First-principles data

methylated amorphous SiO2 (a model of SiOCH), with 2.8 Si-CH3 and 1.4 OH per nm², reaction O-H* + SiMe2(nOct)(NMe2) → O-SiMe2(nOct)* + HNMe2 (SiMe2(nOct)(NMe2) = (dimethylamino)dimethyl(octyl)silane), 2.90 nm² cell, gas at 10 Pa | transition-state theory on rev-vdW-DF2//r²SCAN+rVV10 (remark: this method missed its lab check on sticking probabilities; one patch of a glass that a learned potential made; the slab may have a lower form) | log10 of the net rate per site in s⁻¹ at 150 °C, ignoring competing reactions: -2.3 | log10 of the net rate per site in s⁻¹ at 250 °C, ignoring competing reactions: -2.9 | log10 of the net rate per site in s⁻¹ at 350 °C, ignoring competing reactions: -3.3 | log10 of the net rate per site in s⁻¹ at 450 °C, ignoring competing reactions: -3.5